With r2SCAN, we obtain for K2SrSn4 [Cmc21] a calculated least direct gap of 0.25 eV.

Calculations on thortveitite-type Mn2P2O7 [C2/m] with r2SCAN yield a calculated least direct gap of 3.58 eV.

Calculations on Ba2BeSe2F2 [Ibam] with HSE06 yield a calculated least direct gap of 4.02 eV.

With HSE06, we obtain for TlPbLaSe6 [I422] a calculated least direct gap of 1.85 eV.

Calculations on FrAu3S2 [C2] with HSEsol yield a calculated least direct gap of 3.59 eV, a density of 6.63 g/cm³ and an energy above competing phases of 36 meV/atom.

Calculations on Li3B13N14 [Pc] with r2SCANh yield a calculated least direct gap of 3.97 eV, a density of 2.06 g/cm³ and an energy above competing phases of 32 meV/atom.

With HSE06, we obtain for Li5Mo3O8 [R3m] a calculated least direct gap of 0.76 eV.

Calculations on RbBaCuC4 [I4mm] with HSE06 yield a calculated least direct gap of 3.55 eV and a density of 3.20 g/cm³.

With HSE06, we obtain for In3NbTe4 [I-43m] a calculated least direct gap of 1.47 eV.

With HSE06, we obtain for sodium disilicate [C2] a calculated least direct gap of 5.83 eV, a density of 2.34 g/cm³ and an energy above competing phases of 56 meV/atom. In the lab, Na2Si2O5 (amorphous) shows a density of 2.486 g/cm³.

With HSE06, we obtain for Cs2Cd3Te4 [Ibam] a calculated least direct gap of 2.49 eV. In the lab, it shows a band gap of 2.45 eV (direct).

Calculations on CdSb2O6 [P-31m] with PBE yield a calculated least direct gap of 1.74 eV.